Calculated properties

compound, system, theory, remark, Te 5p share of the extra electron's orbital in the fragmented anion [%], root-mean-square radius of the extra electron's orbital in the fragmented anion [Å]
gaseous TeHMe, name: hydrido(methyl)tellurium, ωB97M-V//ωB97X-D3(BJ), the ion is at best metastable, 99, 1.7